First-principles data

| Formula | Symmetry | Case | Functional | Remark | Magnetic moment [μB per atom] |
|---|---|---|---|---|---|
| Ir6NiGa5 | - | (001) thin film, ≈13-Å-thick layer, film plane {110} in the underlying cubic frame, outermost Ga exchanged for In | GGA-PBEsol | - | 0.06 |
| Cr3MnO8 | Cm | - | HSE | - | 0.75 |
| (100) MnAl3 surface | No. 136 | slab thickness = 15.5 Å | r2SCAN+rVV10 | - | 0.43 |
| FePt3Ga | C2/c | (001) surface, 8.7 Å film | GGA-PBEsol | - | 0.71 |
| (11-20) Co3Zn surface | No. 187 | slab thickness = 3.8 Å | HSE12s | doubtful: the cells may be in different spin or electronic states, so their differences needn't come from the stated change | 1.53 |
| In3TiSn2O6 | C2/m | - | LDA | - | 0.06 |
| (010) VNbO4 surface | No. 60 | slab thickness = 11.5 Å | GGA-PBEsol | - | 0.33 |
| plutonium triiodide (PuI3) | No. 63 | - | LDA+U | - | 1.25 |
| (110) TaRhCoZn surface | No. 216 | slab thickness = 6.4 Å | r²SCAN | - | 0.22 |
| Ni7Cu5 | No. 25 | - | HSE | - | 0.41 |
| CsTiTe2 | No. 15 | - | PBE0 | - | 0.25 |
| (010) NpPt surface | No. 63 | slab thickness = 20.6 Å | GGA-PBEsol | - | 1.99 |
| Pt4NiGa | Cmmm | (010) surface, 11.1 Å film | r²SCAN | - | 0.26 |
| Ca2Cr3O8 | No. 12 | - | PBEsol+SOC | - | 0.46 |
| PtPd4Ni4 | No. 139 | - | GGA-PBEsol | - | 0.51 |
| Co2PtPd | P4/nmm | (100) surface, 5.3 Å film | GGA-PBEsol | - | 1.17 |
| Co7Ga3 | C2/m | - | optPBE-vdW | - | 0.73 |
| PbS2 | - | (010) film, about 10 Å thick, with Mn for the outermost Pb | LDA | - | 1.06 |
| La4Ni5PtMn2Si8 | I-42m | - | HSE | - | 0.39 |
| (100) NbFe4B2 surface | No. 65 | slab thickness = 5.0 Å | HSE | - | 1.46 |
| Ti3CrRu4 | P4/mmm | - | HSEsol | - | 0.31 |
| (110) TiRhCoSn surface | No. 216 | slab thickness = 6.5 Å | LDA | not the ground state | 0.00 |
| (100) Fe3Pt4Ni2 surface | No. 12 | slab thickness = 15.7 Å | r²SCAN | - | 1.43 |
| MnNiZn3Cd3 | Amm2 | - | GGA-PBEsol | - | 0.41 |
| MgTm | No. 221 | - | rev-vdW-DF2+U | - | 0.64 |
| CoCu4 | - | (0001) thin film, ≈10-Å-thick layer, film plane {111} in the underlying cubic frame, outermost Cu exchanged for Ag | r²SCAN | - | 0.35 |
| Li2Sc2TiRu3O12 | P1 | - | GGA-PBEsol | - | 0.13 |
| YMoO3 | Pnma | - | GGA-PBEsol | not the ground state | 0.15 |
| ScMn2Ga4 | No. 139 | - | r²SCAN | - | 0.82 |
| Fe3Co3Pt | No. 107 | - | GGA-PBEsol | doubtful: the cells may differ in a second way, such as a distortion that only some of them made, so their differences needn't come from the stated change | 1.93 |
| BaSrLa2Co4O10 | No. 139 | - | r2SCAN+rVV10 | doubtful: the run may have ended in a false, metastable or unconverged electronic or spin state | 0.70 |
| neptunium diarsenide (NpAs2) | No. 129 | - | PBEsol+SOC | - | 0.78 |